Calculated properties

r2SCAN on HSE06 geometries gives N-site C adjacent to N-site C in hexagonal boron nitride (q = -1, S = 1/2, near-C_2v symmetry, at the experimental lattice constants) a total spin-up minus spin-down population of the B atoms of 0.15 electrons, a total spin-up minus spin-down population of the C atoms of 0.67 electrons and a total spin-up minus spin-down population of the N atoms of 0.18 electrons.